3C-carborundum, Ga_C center, charge -1, no free-carrier scattering, 1e20 defects/cm³ by r2SCAN + T-matrix and Boltzmann transport (remark: this method missed its lab check on dopants that give free carriers; the defect's scattering is probably a little low) -> average phonon-defect scattering rate at 2 THz due to force-constant changes only 0.11 ns⁻¹, average phonon-defect scattering rate at 3 THz due to force-constant changes only 0.60 ns⁻¹, average phonon-defect scattering rate at 4 THz due to force-constant changes only 2.3 ns⁻¹, average phonon-defect scattering rate at 6 THz due to force-constant changes only 22 ns⁻¹, average phonon-defect scattering rate at 8 THz due to force-constant changes only 170 ns⁻¹, average phonon-defect scattering rate at 12 THz due to force-constant changes only 100 ns⁻¹